First-principles data

Q: What does PET-OMAD-S (machine-learned potential) give for InRh₆Ir [#123]?
A: The single-crystal elastic constant C44 is 138.6 GPa, the Hill-averaged Poisson ratio is 0.281, the isotropic aggregate VP is 5.641 km s⁻¹, the S-wave velocity of the polycrystalline material is 3.115 km s⁻¹ and the θD from the mean sound velocity is 426.8 K.

Q: What does optPBE-vdW give for LaOsSbO6 [P312]?
A: The single-crystal elastic constant C44 is 55.47 GPa, the largest local magnetic moment (spin contribution) is 1.549 μB, the Hill-averaged Poisson ratio is 0.326, the isotropic aggregate VP is 5.257 km s⁻¹, the S-wave velocity of the polycrystalline material is 2.669 km s⁻¹ and the θD from the mean sound velocity is 365.4 K.

Task: estimate the PET-OMAD-S (machine-learned potential) result for AlMoNbC [#164].
Answer: single-crystal elastic constant C44 132.3 GPa, Hill-averaged Poisson ratio 0.242, isotropic aggregate VP 6.734 km s⁻¹, S-wave velocity of the polycrystalline material 3.927 km s⁻¹ and θD from the mean sound velocity 542.1 K

Task: estimate the MACE-MPA-0 (machine-learned potential) result for Al₄Fe₅Mn [#123].
Answer: single-crystal elastic constant C44 139.9 GPa, Hill-averaged Poisson ratio 0.243, isotropic aggregate VP 6.404 km s⁻¹, S-wave velocity of the polycrystalline material 3.730 km s⁻¹ and θD from the mean sound velocity 545.3 K

Task: estimate the PBEsol result for Ga₂AlAs₂Bi [#156] (in the Ga₂AlAs₂Sb lattice).
Answer: single-crystal elastic constant C44 23.11 GPa, Hill-averaged Poisson ratio 0.321, isotropic aggregate VP 4.154 km s⁻¹, S-wave velocity of the polycrystalline material 2.133 km s⁻¹ and θD from the mean sound velocity 244.0 K

Task: estimate the PET-OMat-S (machine-learned potential) result for AlNi₈ [#139].
Answer: single-crystal elastic constant C44 124.1 GPa, Hill-averaged Poisson ratio 0.307, isotropic aggregate VP 6.110 km s⁻¹, S-wave velocity of the polycrystalline material 3.224 km s⁻¹ and θD from the mean sound velocity 483.3 K

Task: estimate the PET-OMat-S (machine-learned potential) result for InScLu₂N [#123] (in the Y₂ScInN lattice).
Answer: single-crystal elastic constant C44 71.77 GPa, Hill-averaged Poisson ratio 0.176, isotropic aggregate VP 4.372 km s⁻¹, S-wave velocity of the polycrystalline material 2.741 km s⁻¹ and θD from the mean sound velocity 326.1 K

Task: estimate the PET-OMat-S (machine-learned potential) result for GaAlZnPtSc₄ [#160].
Answer: single-crystal elastic constant C44 21.28 GPa, Hill-averaged Poisson ratio 0.346, isotropic aggregate VP 4.599 km s⁻¹, S-wave velocity of the polycrystalline material 2.234 km s⁻¹ and θD from the mean sound velocity 280.6 K

Q: What does MACE-MPA-0 (machine-learned potential) give for GdSiO [R-3m]?
A: The single-crystal elastic constant C44 is 68.39 GPa, the Hill-averaged Poisson ratio is 0.261, the isotropic aggregate VP is 5.718 km s⁻¹, the S-wave velocity of the polycrystalline material is 3.251 km s⁻¹ and the θD from the mean sound velocity is 412.4 K.

Q: What does MACE-MPA-0 (machine-learned potential) give for AlW₆Mo [#123]?
A: The single-crystal elastic constant C44 is 99.29 GPa, the Hill-averaged Poisson ratio is 0.348, the isotropic aggregate VP is 5.201 km s⁻¹, the S-wave velocity of the polycrystalline material is 2.513 km s⁻¹ and the θD from the mean sound velocity is 334.5 K.

Q: What does PBEsol give for Cd5ZnS2Te4 [P3m1]?
A: The single-crystal elastic constant C44 is 12.95 GPa, the Hill-averaged Poisson ratio is 0.350, the isotropic aggregate VP is 3.503 km s⁻¹, the S-wave velocity of the polycrystalline material is 1.683 km s⁻¹ and the θD from the mean sound velocity is 181.6 K.

Task: estimate the MACE-MPA-0 (machine-learned potential) result for Al₄PtCo₂Ir [#166].
Answer: single-crystal elastic constant C44 59.17 GPa, Hill-averaged Poisson ratio 0.341, isotropic aggregate VP 5.406 km s⁻¹, S-wave velocity of the polycrystalline material 2.655 km s⁻¹ and θD from the mean sound velocity 377.5 K

Q: What does PET-OMat-S (machine-learned potential) give for NbNi2Ag3Al2 [P3m1]?
A: The single-crystal elastic constant C44 is 29.18 GPa, the Hill-averaged Poisson ratio is 0.408, the isotropic aggregate VP is 4.457 km s⁻¹, the S-wave velocity of the polycrystalline material is 1.753 km s⁻¹ and the θD from the mean sound velocity is 235.9 K.

Task: estimate the PET-OMat-S (machine-learned potential) result for Cr₃Ta₄ [#139].
Answer: single-crystal elastic constant C44 43.92 GPa, Hill-averaged Poisson ratio 0.370, isotropic aggregate VP 4.616 km s⁻¹, S-wave velocity of the polycrystalline material 2.100 km s⁻¹ and θD from the mean sound velocity 283.6 K

Q: What does PET-OMAD-S (machine-learned potential) give for Ga₃InP₂As₂ [#160] (pressure: 8 GPa)?
A: The single-crystal elastic constant C44 is 28.47 GPa, the Hill-averaged Poisson ratio is 0.350, the isotropic aggregate VP is 5.214 km s⁻¹, the S-wave velocity of the polycrystalline material is 2.506 km s⁻¹ and the θD from the mean sound velocity is 305.9 K.

Task: estimate the PET-OMat-S (machine-learned potential) result for ScMgSi₆ [#123].
Answer: single-crystal elastic constant C44 30.90 GPa, Hill-averaged Poisson ratio 0.363, isotropic aggregate VP 5.833 km s⁻¹, S-wave velocity of the polycrystalline material 2.702 km s⁻¹ and θD from the mean sound velocity 362.6 K

Q: What does PBEsol give for Ga₂In₃N₅ [#119]?
A: The single-crystal elastic constant C44 is 94.37 GPa, the Hill-averaged Poisson ratio is 0.307, the estimated Vickers hardness (empirical correlation) is 10.22 GPa, the isotropic aggregate VP is 6.022 km s⁻¹, the S-wave velocity of the polycrystalline material is 3.180 km s⁻¹ and the θD from the mean sound velocity is 441.9 K.

Task: estimate the CHGNet 0.3.0 (machine-learned potential) result for MnTe [#194] (remark: not the ground state).
Answer: single-crystal elastic constant C44 42.46 GPa, Hill-averaged Poisson ratio 0.340, isotropic aggregate VP 3.596 km s⁻¹, S-wave velocity of the polycrystalline material 1.772 km s⁻¹ and θD from the mean sound velocity 209.2 K
Experiment gives MnTe (hexagonal, P63/mmc) a longitudinal speed of sound of 3.32 km/s (306 K, in 40 kOe magnetic field), a transverse speed of sound of 1.73 km/s (321 K, in 40 kOe magnetic field) and a Debye temperature of 160 K.

Q: What does MACE-MPA-0 (machine-learned potential) give for InNi₄La₂Si₃ [#115]?
A: The single-crystal elastic constant C44 is 47.51 GPa, the Hill-averaged Poisson ratio is 0.320, the isotropic aggregate VP is 4.733 km s⁻¹, the S-wave velocity of the polycrystalline material is 2.436 km s⁻¹ and the θD from the mean sound velocity is 313.5 K.

Q: What does PET-OMat-S (machine-learned potential) give for Ga₅N₂P₃ [#160]?
A: The single-crystal elastic constant C44 is 50.14 GPa, the Hill-averaged Poisson ratio is 0.253, the estimated Vickers hardness (empirical correlation) is 8.124 GPa, the isotropic aggregate VP is 5.968 km s⁻¹, the S-wave velocity of the polycrystalline material is 3.431 km s⁻¹ and the θD from the mean sound velocity is 440.7 K.

Q: What does HSE06 give for TiCr2AlC2 [P63/mmc] (remark: doubtful)?
A: The single-crystal elastic constant C44 is 95.40 GPa, the Hill-averaged Poisson ratio is 0.212, the isotropic aggregate VP is 8.048 km s⁻¹, the S-wave velocity of the polycrystalline material is 4.867 km s⁻¹ and the θD from the mean sound velocity is 709.5 K.

Task: estimate the PET-OMat-S (machine-learned potential) result for Tl₂Cr₅Ti [#115].
Answer: single-crystal elastic constant C44 33.87 GPa, Hill-averaged Poisson ratio 0.293, isotropic aggregate VP 3.597 km s⁻¹, S-wave velocity of the polycrystalline material 1.945 km s⁻¹ and θD from the mean sound velocity 260.8 K

Task: estimate the PBEsol result for PtRuSc₂ [#225].
Answer: single-crystal elastic constant C44 70.16 GPa, Hill-averaged Poisson ratio 0.330, isotropic aggregate VP 4.992 km s⁻¹, S-wave velocity of the polycrystalline material 2.514 km s⁻¹ and θD from the mean sound velocity 330.1 K

Task: estimate the PET-OMat-S (machine-learned potential) result for Al₆Ga₂Fe [#189].
Answer: single-crystal elastic constant C44 21.93 GPa, Hill-averaged Poisson ratio 0.335, isotropic aggregate VP 5.441 km s⁻¹, S-wave velocity of the polycrystalline material 2.713 km s⁻¹ and θD from the mean sound velocity 360.1 K